compound & system & theory & remark & result \\
\hline
2H-MoS2 (P63/mmc) containing 2.3×10²¹ cm⁻³ substitutional Ta_Mo defects (12.5% of Mo sites) & layered bulk, neutral dopants in a periodic supercell, undoped r2SCAN+rVV10 lattice parameters, without SOC & HSE06 on r2SCAN+rVV10 geometries & not checked against measurements & ΔEC on doping, lowest sublevel of the split edge 0.073 eV; CB-edge spectral weight in the lowest split level 70 %; ΔE of the second-lowest split CBM level (doped minus undoped) 0.190 eV; spectral weight of the first excited sublevel of the split conduction band minimum (CBM) 20 % \\
4H-SiC (P63mc) doped with boron to 1.3×10²¹ cm⁻³ (2.78% of the carbon sites) & periodically repeated neutral dopants, k site coordinated by 4 Si, r2SCAN lattice constants of the pristine host, site symmetry 3m, no SOC & HSE06 on r2SCAN geometries & not checked against measurements; another form is close in energy, and other methods may prefer it; its carriers are neither clearly free nor bound & shift due to doping of the lowest-lying minority-spin state of the split conduction band minimum (CBM) 0.067 eV; minority-spin CB edge spectral weight in the lowest split component 87 %; ΔE_CBM (doped − undoped, 2nd-lowest sublevel, minority spin) 0.200 eV; 2nd-lowest Ec sublevel spectral weight (minority spin) 12 % \\
Ga-site-doped GaAs (F-43m) with 8.1×10²⁰ Sn atoms per cm³ (3.7% of that sublattice) & regularly spaced neutral dopants, constrained to the pristine r2SCAN cell, no SO coupling & LAK on r2SCAN geometries & not checked against measurements & ΔEC on doping, lowest sublevel of the split edge -0.101 eV; CB-edge spectral weight in the lowest split level 88 %; ΔE of the second-lowest split CBM level (doped minus undoped) 0.196 eV; spectral weight of the first excited sublevel of the split conduction band minimum (CBM) 12 % \\
Si-site-doped SiGe (F-43m) with 7.3×10²⁰ Bi atoms per cm³ (3.12% of that sublattice) & periodically doped ordered alloy, neutral impurities, r2SCAN cell parameters from before doping, excluding SOC & r2SCAN & not checked against measurements & ΔEC on doping, lowest sublevel of the split edge -0.077 eV; CB-edge spectral weight in the lowest split level 87 %; ΔE of the second-lowest split CBM level (doped minus undoped) 0.075 eV; spectral weight of the first excited sublevel of the split conduction band minimum (CBM) 8 % \\
crystalline germanium (Fd-3m) doped to 1.4×10²¹ cm⁻³ with substitutional gallium (3.12 atomic percent) & periodically doped with neutral impurities, r2SCAN cell parameters from before doping, excluding SOC, CB edge read at the L point & HSE06 on r2SCAN geometries & not checked against measurements & ΔEC on doping, lowest sublevel of the split edge 0.048 eV; CB-edge spectral weight in the lowest split level 74 %; ΔE of the second-lowest split CBM level (doped minus undoped) 0.284 eV; spectral weight of the first excited sublevel of the split conduction band minimum (CBM) 23 % \\
4H-SiC (P63mc) doped with indium to 1.3×10²¹ cm⁻³ (2.78% of the carbon sites) & ordered array of neutral impurities on hexagonal (h) sites, 4 nearest-neighbor Si, pure host's r2SCAN lattice, local symmetry 3m, spin-orbit coupling neglected & TASK on r2SCAN geometries & not checked against measurements; another form is close in energy, and other methods may prefer it & shift due to doping of the lowest-lying minority-spin state of the split conduction band minimum (CBM) -0.026 eV; minority-spin CB edge spectral weight in the lowest split component 79 %; ΔE_CBM (doped − undoped, 2nd-lowest sublevel, minority spin) 0.224 eV; 2nd-lowest Ec sublevel spectral weight (minority spin) 8 % \\
diamond-structure Si (Fd-3m) in which Te replaces 0.781% of the atoms (N_Te = 3.9×10²⁰ cm⁻³) & regularly spaced neutral dopants, constrained to the pristine r2SCAN cell, no SO coupling & LAK on r2SCAN geometries & not checked against measurements & ΔEC on doping, lowest sublevel of the split edge -0.126 eV; CB-edge spectral weight in the lowest split level 78 %; ΔE of the second-lowest split CBM level (doped minus undoped) 0.024 eV; spectral weight of the first excited sublevel of the split conduction band minimum (CBM) 7 %; ΔE on doping (3rd-lowest sublevel of the split CB edge) 0.274 eV; spectral weight of the third-lowest level into which the conduction band edge splits 13 % \\
As-site-doped GaAs (F-43m) with 8.1×10²⁰ Se atoms per cm³ (3.7% of that sublattice) & regularly spaced neutral dopants, constrained to the pristine r2SCAN cell, no SO coupling & HSE06 on r2SCAN geometries & not checked against measurements & ΔEC on doping, lowest sublevel of the split edge -0.199 eV; CB-edge spectral weight in the lowest split level 86 %; ΔE of the second-lowest split CBM level (doped minus undoped) 0.292 eV; spectral weight of the first excited sublevel of the split conduction band minimum (CBM) 13 % \\
GaN (P63mc) with Se on 6.25% of the N sites (2.7×10²¹ cm⁻³) & periodic array of neutral dopants, at the undoped r2SCAN lattice, no spin-orbit coupling & HSE06 on r2SCAN geometries & not checked against measurements; its carriers are neither clearly free nor bound; the conduction band edge is ill-defined & ΔEC on doping, lowest sublevel of the split edge -0.657 eV; CB-edge spectral weight in the lowest split level 62 %; ΔE of the second-lowest split CBM level (doped minus undoped) 0.988 eV; spectral weight of the first excited sublevel of the split conduction band minimum (CBM) 30 % \\
As-doped SnO2 (P42/mnm, 4.17% of Sn sites substituted, 1.1×10²¹ cm⁻³) & regularly spaced neutral dopants, constrained to the pristine r2SCAN cell, no SO coupling & LAK on r2SCAN geometries & not checked against measurements & ΔEC on doping, lowest sublevel of the split edge -0.348 eV; CB-edge spectral weight in the lowest split level 89 %; ΔE of the second-lowest split CBM level (doped minus undoped) 1.940 eV; spectral weight of the first excited sublevel of the split conduction band minimum (CBM) 9 % \\
diamond-structure Si (Fd-3m) in which Bi replaces 1.85% of the atoms (N_Bi = 9.2×10²⁰ cm⁻³) & regularly spaced neutral dopants, constrained to the pristine r2SCAN cell, no SO coupling & TASK on r2SCAN geometries & not checked against measurements & ΔEC on doping, lowest sublevel of the split edge -0.112 eV; CB-edge spectral weight in the lowest split level 90 %; ΔE of the second-lowest split CBM level (doped minus undoped) 0.421 eV; spectral weight of the first excited sublevel of the split conduction band minimum (CBM) 8 % \\
SiGe (F-43m) with N on 3.12% of the Si sites (7.3×10²⁰ cm⁻³) & ordered alloy, periodic array of neutral dopants, at the undoped r2SCAN lattice, no spin-orbit coupling & HSE06 on r2SCAN geometries & not checked against measurements & ΔEC on doping, lowest sublevel of the split edge -0.464 eV; CB-edge spectral weight in the lowest split level 12 %; ΔE of the second-lowest split CBM level (doped minus undoped) 0.043 eV; spectral weight of the first excited sublevel of the split conduction band minimum (CBM) 67 %; ΔE on doping (3rd-lowest sublevel of the split CB edge) 0.177 eV; spectral weight of the third-lowest level into which the conduction band edge splits 19 % \\
Ga-doped 4H-SiC (P6₃mc, 1.56% of C sites substituted, 7.6×10²⁰ cm⁻³) & ordered array of neutral impurities on hexagonal (h) sites, 4 nearest-neighbor Si, pure host's r2SCAN lattice, local symmetry 3m, spin-orbit coupling neglected & HSE06 on r2SCAN geometries & not checked against measurements; another form is close in energy, and other methods may prefer it & shift due to doping of the lowest-lying minority-spin state of the split conduction band minimum (CBM) -0.080 eV; minority-spin CB edge spectral weight in the lowest split component 30 %; ΔE_CBM (doped − undoped, 2nd-lowest sublevel, minority spin) 0.040 eV; 2nd-lowest Ec sublevel spectral weight (minority spin) 66 % \\
F-43m 3C-SiC with N impurities filling 3.12% of the C sites (N_N = 1.5×10²¹ cm⁻³) & regularly spaced neutral dopants, constrained to the pristine r2SCAN cell, no SO coupling & r2SCAN & not checked against measurements & ΔEC on doping, lowest sublevel of the split edge -0.178 eV; CB-edge spectral weight in the lowest split level 33 %; ΔE of the second-lowest split CBM level (doped minus undoped) -0.011 eV; spectral weight of the first excited sublevel of the split conduction band minimum (CBM) 67 % \\
2H-WSe2 (P63/mmc) containing 2.0×10²¹ cm⁻³ substitutional Nb_W defects (12.5% of W sites) & layered bulk, neutral dopants in a periodic supercell, undoped r2SCAN+rVV10 lattice parameters, without SOC & HSE06 on r2SCAN+rVV10 geometries & not checked against measurements & shift due to doping of the lowest-lying minority-spin state of the split conduction band minimum (CBM) 0.090 eV; minority-spin CB edge spectral weight in the lowest split component 85 %; ΔE_CBM (doped − undoped, 2nd-lowest sublevel, minority spin) 0.187 eV; 2nd-lowest Ec sublevel spectral weight (minority spin) 10 % \\
4H-SiC (P63mc) doped with phosphorus to 1.3×10²¹ cm⁻³ (2.78% of the silicon sites) & periodically repeated neutral dopants, k site coordinated by 4 C, r2SCAN lattice constants of the pristine host, site symmetry 3m, no SOC & LAK on r2SCAN geometries & not checked against measurements; another form is close in energy, and other methods may prefer it & ΔEC on doping, lowest sublevel of the split edge -0.100 eV; CB-edge spectral weight in the lowest split level 87 %; ΔE of the second-lowest split CBM level (doped minus undoped) 0.040 eV; spectral weight of the first excited sublevel of the split conduction band minimum (CBM) 11 % \\